First-principles data

Calculations on InAlSb₂ (I-42d) with the study of doping limits (r²SCAN+rVV10, against HSE06's band edges) yield a p-type doping limit above the VBM of -0.58 eV and an n-type Fermi-level pinning position below the conduction band edge of -0.10 eV.